second transition state in the aqueous cleavage of the Si-B bond of SiH2(OH)-BH3⁻ (a cluster model of boron-doped silicon) by OH⁻ with N(CH3)4⁺, 3 further explicit waters, etchant at 1 mol/L, its parts already together, direct path with no adduct; at this point: Si-O forms, Si-B breaks and 2 H transfers by B3LYP-D4/C-PCM -> r(Si–B_leaving) 2.667 Å, imag. freq. (abs. value) 86 1/cm, incipient Si–O bond length 2.524 Å, angle between the incoming and leaving groups at the reaction center 152 deg
transition state in the aqueous oxidation of the Si-B bond of SiH2(OH)-BH3⁻ (a cluster model of boron-doped silicon) by H2O2 with NH3, 3 further explicit waters, etchant at 1 mol/L, its parts already together, one-step oxidation; at this point: Si-O forms, B-O forms, Si-B breaks and O-O breaks by B3LYP-D4/C-PCM -> r(Si–B_leaving) 2.089 Å, imag. freq. (abs. value) 552 1/cm, incipient Si–O bond length 1.813 Å, angle between the incoming and leaving groups at the reaction center 81 deg